Simulation summary

wurtzite AlN (P63mc), N on Al's site, charge +3, spin 1/2, about Cs symmetry, nucleus: Al with 4 N at 1.88 to 1.91 Å, 4.77 Å from the atom with the most spin, mean of 2 alike
functional: r2SCAN on HSE06 geometries
remark: the sign means little, as η is near 1
²⁷Al CQ: 2.53 MHz

alpha-Al2O3 (R-3c), N on O's site next to a vacancy of O, charge +2, spin 1/2, about C1 symmetry, nucleus: Al with 5 O at 1.86 to 1.97 Å and 1 N at 2.00 Å, 2.0 Å from the atom with the most spin
functional: HSE06
²⁷Al CQ: -1.71 MHz
η: 0.08
Voronoi spin population of the atom: 0.006 electrons
PAW-sphere s spin population of the atom: -0.001 electrons
Nd↑ − Nd↓ in the atom's PAW sphere: 0.002 electrons